Simulation summary

Compound	Theory	Remark	Migration barrier of the pair of substitutional Sb and a vacancy on Ru sites [eV]
Sb diffusion in bulk hcp Ru	DFT-PBEsol	the same calculation in r2SCAN missed its lab check	2.65